DFT results

Task: estimate the HSE result for a La-on-Hf substitution complexed with a W-on-Hf substitution in m-hafnium dioxide (charge -2, spin 3/2, about C1 symmetry, nucleus: La with 7 O at 2.24 to 2.48 Å, part of the defect, 3.83 Å from the atom with the most spin) (remark: hardly checked against measurements for such a metal; the isotropic part lacks core polarization).
Answer: isotropic hyperfine constant a_iso of ¹³⁹La 3.46 MHz and anisotropic ¹³⁹La hyperfine coupling constant b (A∥ = a + 2b) -0.40 MHz

Task: estimate the LAK on r2SCAN geometries result for an O atom (bonded to 1 Ga and 2 Zn; 3.19 Å from the defect) at an O vacancy holding two H (charge +2; as one H on metal and a hydroxyl; the missing O was bonded to 1 Ga and 3 Zn; nearest metals Ga at 1.7 Å, Zn at 2.3 Å, Zn at 2.8 Å, Zn at 3.0 Å and Zn at 3.4 Å) in amorphous oxide of Ga and Zn in the atomic ratio 1:2 (remark: such values missed their lab check; a learned potential made the glass).
Answer: C_Q (e²qQ/h) of ¹⁷O 4.25 MHz